{"formula": "KY(TeO3)2", "sg": "Pnma", "xc": "r2SCAN", "lattice contribution to the thermal conductivity along a at 300 K (Boltzmann transport, r2SCAN functional) [W m-1 K-1]": 0.70, "κ_ph(300 K) parallel to b from the Peierls–Boltzmann equation at the r²SCAN level [W m-1 K-1]": 1.34, "c-axis phonon thermal conductivity κ_ph at T = 300 K (Boltzmann transport equation, r²SCAN meta-GGA) [W m-1 K-1]": 0.61, "thermal-conductivity-weighted median phonon mean free path at 300 K from r2SCAN BTE calculations [nm]": 4.6, "mean κ_lat at 300 K with no phonon–isotope scattering (r2SCAN phonon BTE) [W m-1 K-1]": 0.90, "four-phonon contribution to the total scattering rate of heat-carrying phonons at 300 K (BTE, r2SCAN) [%]": 26.9}